Calculated properties

- Sn2S3Te (space group No. 156), neutral Va_Sn center (next to 6 S), 24-atom cell, from the pure elements: r²SCAN+D3(BJ) (remark: doubtful: the cell, or its vacuum, may be too small for this result) E_f 3.29 eV